Computed values

magnesium metaborate (C2/c, No. 15) was studied in r2SCAN+rVV10, where its wavenumber of the softest optical phonon equals 236 cm-1, its ω_max(Γ) with LO–TO splitting equals 1295 cm-1, its summed width of the hyperbolic frequency windows equals 521 cm-1 and its wavenumber of the lowest infrared-active vibration equals 280 cm-1.
AgFeMo2O8 (P2/c, No. 13) was studied in r2SCAN+U, where its wavenumber of the softest optical phonon equals 68 cm-1.
Fe2O(PO4) (C2/c) was studied in r2SCAN+U, where its wavenumber of the softest optical phonon equals 100 cm-1.
Within r2SCAN+rVV10, BaCaF4 (Cmc21, No. 36) is found to have a wavenumber of the softest optical phonon of 70 cm-1, an ω_max(Γ) with LO–TO splitting of 520 cm-1, a summed width of the hyperbolic frequency windows of 372 cm-1 and a wavenumber of the lowest infrared-active vibration of 79 cm-1.